Computed values

Within r2SCAN + transition-state theory with a kT/h prefactor, an O vacancy near the interface of GeO2 on Ge(001) (1.9 Å into the amorphous GeO2 from interface 1, total charge +1, reaction: Ge-H-Ge → Ge-Ge + H on a nearby anion) (remark: one path at one site in one model; not checked against measurements) is found to have a base-10 logarithm of the zero-point-corrected forward rate in s⁻¹ at 125 °C of -6.2 and a base-10 logarithm of the zero-point-corrected forward rate in s⁻¹ at 400 °C of 1.8.